First-principles data

Q: What does r2SCAN+rVV10 give for Va_Au[0] in monoclinic CuAuTe4 [P2/c] (Au-rich chemical potentials)?
A: The E_f is 1.25 eV.

Q: What does the study of adsorption in HSE06+D4 (starting from r2SCAN's structures) give for the (201) face of monoclinic Th4C2O [C2/m]?
A: The H* adsorption energy ΔE_ads (hybrid DFT, HSE06+D4) is -1.32 eV.

Task: estimate the r2SCAN result for orthorhombic ordered In0.5GaAl0.5O3 [Pna21].
Answer: theoretical density 5.80 g cm⁻³, energy relative to competing phases 32 meV atom⁻¹ and E_coh per atom 5.17 eV/atom

Task: estimate the r2SCAN result for monoclinic Mn3Pd7 [C2/m].
Answer: max. atomic moment 4.19 μ_B, μ_0M_s 0.00 T, magnitude of the spin polarisation P at the Fermi energy 0.00 % and energy advantage of parallel spin alignment over the best alternative arrangement -46 meV per magnetic atom

Task: estimate the r2SCAN result for the (2-10) surface of LuBi17In6O36 [P1].
Answer: surface energy 0.37 J/m^2

Q: What does r2SCAN give for monoclinic MnNi3Ga [C2/m]?
A: The formation energy is -0.31 eV/atom.

Task: estimate the r2SCAN result for the (001) face of monoclinic V(SH)S [P21/m].
Answer: surface energy 0.08 J/m^2

Q: What does optB86b-vdW give for monoclinic ScSbS3 [P21/m]?
A: The sliding barrier ΔE_slide is 1.59 meV/Å^2 and the interlayer slip barrier (harder-to-shear interface if there are two) is 1.59 meV/Å^2.

Task: estimate the r2SCAN result for Fe3Ge [Pm-3m].
Answer: shear modulus 74 GPa and elastic modulus (E) 194 GPa

Q: What does PBEsol+U+V give for VO2(B) [C2/m] (element: V)?
A: The mean linear-response U is 6.77 eV, the metal–ligand Hubbard ⟨V⟩ (LR) is 1.40 eV and the d-projected weight at the valence-band maximum (VBM) within PBEsol+U+V is 43 %.

Task: estimate the r2SCAN result for the (02-21) face of rhombohedral Lu2Fe3Al [R-3m].
Answer: electron work function 3.69 eV

Q: What does r2SCAN give for an isolated Cu impurity in tetragonal HfTa2N [P4/nmm]?
A: The dissolution energy of copper is 0.63 eV, the ΔH_sol(Cu) at saturation is 0.70 eV, the Cu solute misfit volume ΔV is -6.4 Å3 and the solution enthalpy difference (at saturation minus from the element) is 0.07 eV.